{"formula": "F-doped amorphous Ga-Zn-O (one F_O, Ga:Zn = 1:1)", "case": "first shell of the O site before the defect is introduced: Ga at 1.83 Å, Zn at 1.97, 2.07 and 2.31 Å", "xc": "DD-PBE0", "remark": "a learned potential made the glass; not checked against measurements; one site in one model", "reaction energy for filling the oxygen vacancy with ½F2 (charge state 0 → +1, Fermi level at the CBM, negative if favorable) [eV]": -3.64, "reaction energy for filling the oxygen vacancy with ½F2 (charge state +2 → +1, Fermi level at the CBM, negative if favorable) [eV]": -6.59}
{"formula": "N-doped amorphous In-Zn-O (one N_O, In:Zn = 2:1)", "case": "per-site values, averaged", "xc": "DFT (r2SCAN)", "remark": "a learned potential made the glass; not checked against measurements, and a related check on crystals missed; the sites that gave a value needn't be typical", "reaction energy for filling the oxygen vacancy with ½N2 (charge state 0 → -1, Fermi level at the CBM, negative if favorable) [eV]": 1.30}
{"formula": "nitrogen-on-oxygen substitutional defect in InGaZnO4 (amorphous, low density, 4.75 g/cm³)", "case": "original O-site coordination: 1 Ga + 2 Zn at 1.80, 1.91 and 2.10 Å, respectively", "xc": "HISS", "remark": "a learned potential made the glass; not checked against measurements, and a related check on crystals missed; one site in one model", "reaction energy for filling the oxygen vacancy with ½N2 (charge state 0 → -1, Fermi level at the CBM, negative if favorable) [eV]": 0.28, "reaction energy for filling the oxygen vacancy with ½N2 (charge state +2 → -1, Fermi level at the CBM, negative if favorable) [eV]": -2.44}
{"formula": "substitutional N at the O site in a-InGaZnO with In:Ga:Zn = 1:1:4", "case": "O site originally coordinated by two Ga at 1.85 and 1.85 Å and one Zn at 1.92 Å", "xc": "hybrid DFT (HSE06)", "remark": "a learned potential made the glass; not checked against measurements, and a related check on crystals missed; one site in one model", "reaction energy for filling the oxygen vacancy with ½N2 (charge state 0 → -1, Fermi level at the CBM, negative if favorable) [eV]": -0.44, "reaction energy for filling the oxygen vacancy with ½N2 (charge state +2 → -1, Fermi level at the CBM, negative if favorable) [eV]": -0.73}
{"formula": "F-doped amorphous In-Zn-O (one F_O, In:Zn = 5:1)", "case": "original O-site coordination: 1 Zn + 2 In at 1.93, 2.10 and 2.14 Å, respectively", "xc": "HISS", "remark": "a learned potential made the glass; not checked against measurements; one site in one model", "reaction energy for filling the oxygen vacancy with ½F2 (charge state 0 → +1, Fermi level at the CBM, negative if favorable) [eV]": -5.51, "reaction energy for filling the oxygen vacancy with ½F2 (charge state +2 → +1, Fermi level at the CBM, negative if favorable) [eV]": -4.62}
{"formula": "N-doped amorphous Ga-Zn-O (one N_O, Ga:Zn = 2:1)", "case": "at the position of a host O atom formerly bound to Ga (1.86 Å), Ga (1.92 Å) and Ga (2.02 Å)", "xc": "HISS", "remark": "a learned potential made the glass; not checked against measurements, and a related check on crystals missed; one site in one model", "reaction energy for filling the oxygen vacancy with ½N2 (charge state 0 → -1, Fermi level at the CBM, negative if favorable) [eV]": -1.51, "reaction energy for filling the oxygen vacancy with ½N2 (charge state +2 → -1, Fermi level at the CBM, negative if favorable) [eV]": -2.55}
{"formula": "F on O's site in amorphous In-Ga oxide (In:Ga = 1:1)", "case": "at an O site originally bonded to Ga at 2.02 Å, In at 2.09 Å, In at 2.17 Å, In at 2.33 Å", "xc": "DD-PBE0", "remark": "a learned potential made the glass; not checked against measurements; one site in one model", "reaction energy for filling the oxygen vacancy with ½F2 (charge state 0 → +1, Fermi level at the CBM, negative if favorable) [eV]": -3.26, "reaction energy for filling the oxygen vacancy with ½F2 (charge state +2 → +1, Fermi level at the CBM, negative if favorable) [eV]": -5.52}
{"formula": "F on O's site in amorphous In-Ga oxide (In:Ga = 3:1)", "case": "at an O site originally bonded to Ga at 1.95 Å, In at 2.14 Å, In at 2.26 Å, In at 2.45 Å", "xc": "HISS", "remark": "a learned potential made the glass; not checked against measurements; one site in one model", "reaction energy for filling the oxygen vacancy with ½F2 (charge state 0 → +1, Fermi level at the CBM, negative if favorable) [eV]": -4.94, "reaction energy for filling the oxygen vacancy with ½F2 (charge state +2 → +1, Fermi level at the CBM, negative if favorable) [eV]": -5.06}
{"formula": "substitutional N at the O site in a-InGaZnO with In:Ga:Zn = 2:3:1", "case": "O site originally coordinated by two Ga at 1.84 and 1.85 Å and one In at 2.16 Å", "xc": "HSE06 (relaxed in HSE06)", "remark": "a learned potential made the glass; not checked against measurements, and a related check on crystals missed; one site in one model", "reaction energy for filling the oxygen vacancy with ½N2 (charge state 0 → -1, Fermi level at the CBM, negative if favorable) [eV]": -0.46, "reaction energy for filling the oxygen vacancy with ½N2 (charge state +2 → -1, Fermi level at the CBM, negative if favorable) [eV]": -0.96}
{"formula": "Cl on O's site in amorphous In-Ga oxide (In:Ga = 1:2)", "case": "at an O site originally bonded to Ga at 1.86 Å, Ga at 1.87 Å, Ga at 2.06 Å", "xc": "DD-PBE0", "remark": "a learned potential made the glass; not checked against measurements; one site in one model; includes a lasting rearrangement of the glass", "reaction energy for filling the oxygen vacancy with ½Cl2 (charge state 0 → +1, Fermi level at the CBM, negative if favorable) [eV]": -2.01, "reaction energy for filling the oxygen vacancy with ½Cl2 (charge state +2 → +1, Fermi level at the CBM, negative if favorable) [eV]": -2.54}
{"formula": "F on O's site in amorphous In-Ga-Zn oxide (In:Ga:Zn = 4:1:1)", "case": "at an O site originally bonded to Zn at 2.02 Å, In at 2.16 Å, In at 2.16 Å, In at 2.39 Å", "xc": "hybrid DFT (HSE06)", "remark": "a learned potential made the glass; not checked against measurements; one site in one model", "reaction energy for filling the oxygen vacancy with ½F2 (charge state 0 → +1, Fermi level at the CBM, negative if favorable) [eV]": -4.82, "reaction energy for filling the oxygen vacancy with ½F2 (charge state +2 → +1, Fermi level at the CBM, negative if favorable) [eV]": -4.32}
{"formula": "substitutional N at the O site in a-InGaZnO with In:Ga:Zn = 2:1:1", "case": "at the position of a host O atom formerly bound to In (2.02 Å), In (2.06 Å) and In (2.12 Å)", "xc": "hybrid DFT (HSE06)", "remark": "a learned potential made the glass; not checked against measurements, and a related check on crystals missed; one site in one model", "reaction energy for filling the oxygen vacancy with ½N2 (charge state 0 → -1, Fermi level at the CBM, negative if favorable) [eV]": 1.70, "reaction energy for filling the oxygen vacancy with ½N2 (charge state +2 → -1, Fermi level at the CBM, negative if favorable) [eV]": 1.18}
{"formula": "F on O's site in amorphous In-Ga-Zn oxide (In:Ga:Zn = 3:1:2)", "case": "at an O site originally bonded to In at 2.07 Å, In at 2.13 Å, In at 2.15 Å", "xc": "HSE06 (relaxed in HSE06)", "remark": "a learned potential made the glass; not checked against measurements; one site in one model", "reaction energy for filling the oxygen vacancy with ½F2 (charge state 0 → +1, Fermi level at the CBM, negative if favorable) [eV]": -5.16, "reaction energy for filling the oxygen vacancy with ½F2 (charge state +2 → +1, Fermi level at the CBM, negative if favorable) [eV]": -4.20}
{"formula": "substitutional F at the O site in a-InGaZnO with In:Ga:Zn = 5:1:6", "case": "O site with Zn–O bonds of 2.02 and 2.24 Å and In–O bonds of 2.14 and 2.36 Å before substitution", "xc": "HISS", "remark": "a learned potential made the glass; not checked against measurements; one site in one model", "reaction energy for filling the oxygen vacancy with ½F2 (charge state 0 → +1, Fermi level at the CBM, negative if favorable) [eV]": -4.47, "reaction energy for filling the oxygen vacancy with ½F2 (charge state +2 → +1, Fermi level at the CBM, negative if favorable) [eV]": -4.97}
{"formula": "F-doped amorphous In-Zn-O (one F_O, In:Zn = 1:2)", "case": "O site originally coordinated by four In atoms at 2.11, 2.13, 2.26 and 2.32 Å", "xc": "hybrid DFT (HSE06)", "remark": "a learned potential made the glass; not checked against measurements; one site in one model; includes a lasting rearrangement of the glass", "reaction energy for filling the oxygen vacancy with ½F2 (charge state 0 → +1, Fermi level at the CBM, negative if favorable) [eV]": -4.10, "reaction energy for filling the oxygen vacancy with ½F2 (charge state +2 → +1, Fermi level at the CBM, negative if favorable) [eV]": -4.45}
{"formula": "Cl on O's site in amorphous In-Ga-Zn oxide (In:Ga:Zn = 1:3:2)", "case": "at an O site originally bonded to Ga at 1.82 Å, Ga at 1.88 Å, Zn at 1.94 Å", "xc": "DD-PBE0", "remark": "a learned potential made the glass; not checked against measurements; one site in one model", "reaction energy for filling the oxygen vacancy with ½Cl2 (charge state 0 → +1, Fermi level at the CBM, negative if favorable) [eV]": -0.82, "reaction energy for filling the oxygen vacancy with ½Cl2 (charge state +2 → +1, Fermi level at the CBM, negative if favorable) [eV]": -3.16}
{"formula": "F-doped amorphous In-Ga-O (one F_O, In:Ga = 2:1)", "case": "O site originally coordinated by four In atoms at 2.08, 2.14, 2.15 and 2.40 Å", "xc": "HSE06 (relaxed in HSE06)", "remark": "a learned potential made the glass; not checked against measurements; one site in one model", "reaction energy for filling the oxygen vacancy with ½F2 (charge state 0 → +1, Fermi level at the CBM, negative if favorable) [eV]": -4.71, "reaction energy for filling the oxygen vacancy with ½F2 (charge state +2 → +1, Fermi level at the CBM, negative if favorable) [eV]": -4.49}
{"formula": "Cl on O's site in amorphous In2O3", "case": "at an O site originally bonded to In at 2.12 Å, In at 2.15 Å, In at 2.17 Å, In at 2.47 Å", "xc": "HSE06 (relaxed in HSE06)", "remark": "a learned potential made the glass; not checked against measurements; one site in one model", "reaction energy for filling the oxygen vacancy with ½Cl2 (charge state 0 → +1, Fermi level at the CBM, negative if favorable) [eV]": -2.04, "reaction energy for filling the oxygen vacancy with ½Cl2 (charge state +2 → +1, Fermi level at the CBM, negative if favorable) [eV]": -1.31}
{"formula": "N-doped amorphous In-Zn-O (one N_O, In:Zn = 1:3)", "case": "O site originally coordinated by three In (2.08, 2.11, 2.35 Å) and one Zn (2.15 Å)", "xc": "HSE06 (relaxed in HSE06)", "remark": "a learned potential made the glass; not checked against measurements, and a related check on crystals missed; one site in one model", "reaction energy for filling the oxygen vacancy with ½N2 (charge state 0 → -1, Fermi level at the CBM, negative if favorable) [eV]": 1.43, "reaction energy for filling the oxygen vacancy with ½N2 (charge state +2 → -1, Fermi level at the CBM, negative if favorable) [eV]": 1.92}
{"formula": "N on O's site in amorphous In-Ga-Zn oxide (In:Ga:Zn = 3:1:1)", "case": "at an O site originally bonded to Ga at 1.85 Å, Ga at 1.95 Å, In at 2.16 Å", "xc": "HISS", "remark": "a learned potential made the glass; not checked against measurements, and a related check on crystals missed; one site in one model", "reaction energy for filling the oxygen vacancy with ½N2 (charge state 0 → -1, Fermi level at the CBM, negative if favorable) [eV]": 0.35, "reaction energy for filling the oxygen vacancy with ½N2 (charge state +2 → -1, Fermi level at the CBM, negative if favorable) [eV]": 2.40}
{"formula": "substitutional F at the O site in a-InGaZnO with In:Ga:Zn = 3:2:1", "case": "O site coordinated by one Ga (1.89 Å), one Zn (1.94 Å) and two In (2.18, 2.49 Å) in the pristine host", "xc": "HISS", "remark": "a learned potential made the glass; not checked against measurements; one site in one model", "reaction energy for filling the oxygen vacancy with ½F2 (charge state 0 → +1, Fermi level at the CBM, negative if favorable) [eV]": -4.75, "reaction energy for filling the oxygen vacancy with ½F2 (charge state +2 → +1, Fermi level at the CBM, negative if favorable) [eV]": -5.45}
{"formula": "F-doped amorphous Ga-Zn-O (one F_O, Ga:Zn = 1:5)", "case": "O site originally coordinated by four Zn atoms at 1.82, 2.05, 2.12 and 2.18 Å", "xc": "hybrid DFT (HSE06)", "remark": "a learned potential made the glass; not checked against measurements; one site in one model", "reaction energy for filling the oxygen vacancy with ½F2 (charge state 0 → +1, Fermi level at the CBM, negative if favorable) [eV]": -3.82, "reaction energy for filling the oxygen vacancy with ½F2 (charge state +2 → +1, Fermi level at the CBM, negative if favorable) [eV]": -4.33}
{"formula": "F-doped amorphous In-Ga-O (one F_O, In:Ga = 1:5)", "case": "O site originally coordinated by two Ga at 1.82 and 1.85 Å and one In at 2.13 Å", "xc": "DFT (r2SCAN)", "remark": "a learned potential made the glass; not checked against measurements; one site in one model", "reaction energy for filling the oxygen vacancy with ½F2 (charge state 0 → +1, Fermi level at the CBM, negative if favorable) [eV]": -4.29, "reaction energy for filling the oxygen vacancy with ½F2 (charge state +2 → +1, Fermi level at the CBM, negative if favorable) [eV]": -5.78}
{"formula": "N on O's site in amorphous In-Ga-Zn oxide (In:Ga:Zn = 10:1:1)", "case": "at an O site originally bonded to In at 2.07 Å, In at 2.10 Å, In at 2.16 Å", "xc": "hybrid DFT (HSE06)", "remark": "a learned potential made the glass; not checked against measurements, and a related check on crystals missed; one site in one model", "reaction energy for filling the oxygen vacancy with ½N2 (charge state 0 → -1, Fermi level at the CBM, negative if favorable) [eV]": 1.60, "reaction energy for filling the oxygen vacancy with ½N2 (charge state +2 → -1, Fermi level at the CBM, negative if favorable) [eV]": 2.27}
{"formula": "substitutional Cl at the O site in a-InGaZnO with In:Ga:Zn = 1:4:1", "case": "where the host O had bonds of 1.91 Å to Ga, 1.92 Å to Zn and 2.44 Å to In", "xc": "HSE06 (relaxed in HSE06)", "remark": "a learned potential made the glass; not checked against measurements; one site in one model", "reaction energy for filling the oxygen vacancy with ½Cl2 (charge state 0 → +1, Fermi level at the CBM, negative if favorable) [eV]": -2.30, "reaction energy for filling the oxygen vacancy with ½Cl2 (charge state +2 → +1, Fermi level at the CBM, negative if favorable) [eV]": -2.14}
{"formula": "fluorine substituting for oxygen in amorphous Ga2O3", "case": "at the position of a host O atom formerly bound to Ga (1.81 Å), Ga (1.87 Å) and Ga (1.92 Å)", "xc": "hybrid DFT (HSE06)", "remark": "a learned potential made the glass; not checked against measurements; one site in one model", "reaction energy for filling the oxygen vacancy with ½F2 (charge state 0 → +1, Fermi level at the CBM, negative if favorable) [eV]": -3.58, "reaction energy for filling the oxygen vacancy with ½F2 (charge state +2 → +1, Fermi level at the CBM, negative if favorable) [eV]": -4.73}
{"formula": "substitutional Cl at the O site in a-InGaZnO with In:Ga:Zn = 1:1:2", "case": "per-site values, averaged", "xc": "HSE06 (relaxed in HSE06)", "remark": "a learned potential made the glass; not checked against measurements; the sites that gave a value needn't be typical", "reaction energy for filling the oxygen vacancy with ½Cl2 (charge state 0 → +1, Fermi level at the CBM, negative if favorable) [eV]": -1.46}
{"formula": "substitutional F at the O site in a-InGaZnO with In:Ga:Zn = 2:1:3", "case": "O site coordinated by one Ga (1.86 Å), two Zn (1.99, 2.07 Å) and one In (2.24 Å) in the pristine host", "xc": "DFT (r2SCAN)", "remark": "a learned potential made the glass; not checked against measurements; one site in one model", "reaction energy for filling the oxygen vacancy with ½F2 (charge state 0 → +1, Fermi level at the CBM, negative if favorable) [eV]": -3.81}
{"formula": "substitutional Cl at the O site in a-InGaZnO with In:Ga:Zn = 5:1:3", "case": "first shell of the O site before the defect is introduced: Zn at 2.10 Å, In at 2.10, 2.12 and 2.33 Å", "xc": "HSE06 (relaxed in HSE06)", "remark": "a learned potential made the glass; not checked against measurements; one site in one model", "reaction energy for filling the oxygen vacancy with ½Cl2 (charge state 0 → +1, Fermi level at the CBM, negative if favorable) [eV]": -1.83, "reaction energy for filling the oxygen vacancy with ½Cl2 (charge state +2 → +1, Fermi level at the CBM, negative if favorable) [eV]": -1.42}